Calculated properties

GaAl2As3(1 0 0) in I-4m2, 8.1 Å film by BLYP => EA 3.7 eV
CsRbFCl in P4mm, (110) surface, 6.3 Å film by DFT (r2SCAN) => EA 0.7 eV
AgAlSSe(0 1 0) in Cc, 12.5 Å film by DFT (PBEsol) => EA 4.2 eV
MoSTe in Cm, ultrathin sheet, 2 layers by DFT (r2SCAN) => EA 4.0 eV
H2FeO2 in P-3m1, sheet, 3 layers by vdW-DF => EA 1.5 eV
1T-SnSSe, ultrathin sheet, 1 layer by RPBE+D3 (remark: doubtful) => EA 4.9 eV
ordered InTe0.5Se0.5 in Cm, ultrathin sheet, 2 layers by PBE+D3(BJ) (remark: doubtful) => EA 4.3 eV
GeC, ultrathin sheet by RPBE+D3 => EA 2.6 eV
NbVO5 in Cm, (010) surface, 5.5 Å film by DFT (PBEsol) => EA 4.8 eV
ZnSnO3, thin (001)-oriented layer, about 12 Å thick, with S for the outermost O by DFT (PBEsol) => EA 5.7 eV
Ge5Si in Imm2, (010) surface, 6.1 Å film, hydrogen-capped by DFT (PBE) => EA 3.5 eV
HfSiC2(11-20) in R3m, 5.0 Å film by DFT (PBE) => EA 3.6 eV
Li4AgCuSb2 in R3m, (11-20) surface, 6.9 Å film by vdW-DF-C09 => EA 3.5 eV
Na2ThF6(10-10) in P-62m, 15.6 Å film by DFT (r2SCAN) => EA 1.1 eV
MoTe2, ultrathin sheet by DFT (PBE) => EA 3.8 eV
BiSbSeTe2 in P2/m, sheet, 3 layers by PBE+D3 => EA 4.5 eV